Computed values

Compound & Symmetry & System & Theory & Remark & Result \\
\hline
reaction AlH(CH$_3$)$_2$Cl* + ScCl$_2$* → AlH(CH$_3$)Cl* + Sc(CH$_3$)Cl$_2$* on the Al/Sc-terminated Al$_3$Sc(111) surface & - & - & optB88-vdW//rev-vdW-DF2 & the same calculation in rev-vdW-DF2 missed its lab check; the saddle is only one stage's, and another may be higher; the barrier may be too low, as DFT didn't follow the whole path; DFT didn't follow the whole path & E$_{TS}$ − E$_{IS}$, with the reactants adsorbed separately as the initial state 0.40 eV \\
SiH3OH adsorbed on Mo(321) & - & - & rev-vdW-DF2 & this method missed its lab check; some starts fell apart, so it may be short-lived & E$_{ads}$ (negative if bound) -2.40 eV; E$_{form}$ (ref. H$_2$O(g), SiH$_4$(g), H$_2$(g)) -3.04 eV \\
InGaZnO$_4$ (amorphous, quench rate = 270 K/ps) & - & O atom (bonded to 2 Ga and 1 Zn; 2.84 Å from the defect) at interstitial H (charge -1; as a hydroxyl; nearest metals Ga at 2.6 Å, Zn at 2.6 Å, Ga at 2.7 Å, Zn at 2.7 Å and In at 3.0 Å) & LAK on r2SCAN geometries & such values missed their lab check; a learned potential made the glass; it may ionize in a larger cell; metals trap two of the electrons, and in HSE06 such forms are almost never as stable as charge +1; includes a lasting rearrangement of the glass & ¹⁷O C_Q 5.37 MHz \\
Si$_{0.5}$Ge$_{0.5}$(100)-(2×1):H (one H bonded to each dimer atom) & - & band of the Ge-H stretch of GeH bonded to Ge and two Si (one mode per cell) at the reacting site before the step Si-H* + MoO2Cl2 → Si-MoO2Cl* + HCl, 1.2 nm² per periodic cell & rev-vdW-DF2 & not checked against measurements; one random arrangement of the alloy & out-of-plane IR intensity per cell 18 km/mol \\
the reactant complex of the gas-phase ligand exchange Al(CH3)2Cl + BH3 → AlH(CH3)2 + BH2Cl & - & singlet & PW6B95-D3(BJ)//ωB97X-D3(BJ) & not checked against measurements & H(298 K) − ΣH(free reactants, 298 K) -130.5 kJ mol⁻¹ \\
interstitial C at the Σ3 (111)[1-10] symmetric tilt grain boundary in CsCl-type RuAl & - & 1.62 solute atoms per nm² & r2SCAN meta-GGA & not checked against measurements; the solute's site lies off the boundary plane & most-stable-site segregation energy, bulk RuAl same-site reference, negative when bound 0.41 eV \\
TiN & Fm-3m & W migration by the interstitial mechanism & PBEsol on r2SCAN geometries & not checked against measurements & barrier to long-range 3D migration 1.32 eV; formation energy of the highest transition state for W migration, referenced to bulk W 12.90 eV \\
CNMe adsorbed on hydroxylated α-Al2O3(0001), with 15.3 bridging OH per nm² & - & coverage 0.73 per nm², intact & r2SCAN+rVV10 & - & nearest nonbonded approach of adsorbate C to surface H 2.25 Å; largest C-H bond length change upon adsorption 0.006 Å; largest C-N bond length change upon adsorption 0.003 Å \\
Sr5Al9 & R-3m & r2SCAN structure & r2SCAN + Boltzmann transport with a constant mean free path & this method missed its lab check; so anisotropic that a polycrystal's value can lie far from the mean & ordinary R$_H$ (B ∥ a, B → 0, 295 K) 6.21 ×10⁻¹⁰ m³/C; low-field ordinary R$_H$ (295 K, H ∥ c) 3.18 ×10⁻¹⁰ m³/C; 295 K ordinary Hall coeff. (low field, avg. over directions, − for electrons, + for holes) 5.20 ×10⁻¹⁰ m³/C \\
monoclinic As$_2$Se$_3$ (arsenic triselenide) & C2/m & Cr at an interstitial site, optimal growth conditions for doping, Cr at -1.87 eV on a chemical-potential scale where the pure element is 0 & r2SCAN+rVV10 with HSE06 band edges & a lower state may be missing; not checked against measurements & formation energy (charge +6, Fermi level at VBM) 1.37 eV; formation energy (charge +3, Fermi level at VBM) 0.42 eV; formation energy (charge +2, Fermi level at VBM) 0.79 eV; formation energy (charge +1, Fermi level at VBM) 1.56 eV; formation energy (charge 0, Fermi level at VBM) 2.29 eV; formation energy (charge -1, Fermi level at VBM) 3.30 eV \\
gas-phase ligand exchange Pt(MeCp)(CH3)3 + AlH3 → PtH(CH3)3 + AlH2(MeCp) & - & - & ωB97X-D3(BJ) & - & Pt–C interatomic distance for the bond that reacts in the first reactant 2.31 Å; Pt-C Mayer BO (reacting bond, reactant 1) 1.36; first reactant's Hirshfeld charge on platinum 0.49 e; internuclear distance of the reacting Al–H bond in the second reactant 1.59 Å; Mayer bond index for the Al-H bond that reacts in the second reactant 0.95; q(Al) (Hirshfeld, second reactant) 0.49 e \\
adlayer of hfac on Ir(111) & - & 1.61 nm² cell, hfac: hexafluoroacetylacetonate & rev-vdW-DF2 & not checked against measurements & ΔE$_f$ per adsorbate at θ = 0.6 nm⁻² (ref. H$_2$O(g), CH$_4$(g), HF(g), H$_2$(g)) 8.55 eV; ΔE$_f$ per adsorbate at θ = 1.9 nm⁻² (ref. H$_2$O(g), CH$_4$(g), HF(g), H$_2$(g)) 8.47 eV; ΔE$_f$ per adsorbate at θ = 2.5 nm⁻² (ref. H$_2$O(g), CH$_4$(g), HF(g), H$_2$(g)) 8.59 eV; ΔE$_f$ per adsorbate at θ = 3.1 nm⁻² (ref. H$_2$O(g), CH$_4$(g), HF(g), H$_2$(g)) 8.93 eV \\
rutile cell of 8 TiO$_2$ formula units in which 2 In and 2 Ta occupy Ti sites & - & lowest arrangement found, stress-free, space group Ima2, the ideal rutile cell's axes a ≤ b & DFT (PBEsol) & the same calculation in r2SCAN+rVV10 missed its lab check; undoped rutile TiO2 comes out much too soft & frequency of the soft mode polarized along a 97 cm-1; soft-mode frequency along the b axis 97 cm-1; polar soft-mode frequency ω$_{SM}$ along c 61 cm-1; proportion of the ionic dielectric response along a arising from the soft phonon 0.51; b-axis soft-mode contribution normalized to the b-axis ionic dielectric constant 0.51; c-axis soft-mode contribution normalized to the c-axis ionic dielectric constant 0.11 \\
the reaction CH3N(CH)CHCN(CH3)CH3* + O* → CH3N(CH)CHCN(CH2)CH3* + OH* on Co(0001) & - & - & optB88-vdW//rev-vdW-DF2 & the same calculation in rev-vdW-DF2 missed its lab check & E$_{TS}$ − E$_{IS}$, with the reactants adsorbed separately as the initial state 1.38 eV \\
Σ43 (761)[-111] symmetric tilt grain boundary in bcc Ta & - & - & r2SCAN meta-GGA & not checked against measurements & energy per unit area to cleave the defect-free crystal along the boundary planes 5.42 J/m2 \\
wurtzite-structure GaN containing 12.5 at.% beryllium and 12.5 at.% titanium relative to total cations & - & stress-free, Ga$_{36}$Be$_6$Ti$_6$N$_{48}$ SQS supercell, one configuration, monodomain & HSE06 hybrid DFT & not checked against measurements & e33 0.97 C/m2; e31 -0.33 C/m2; e15 -0.16 C/m2; e$_{31}$,eff of a substrate-clamped thin film -0.65 C/m2 \\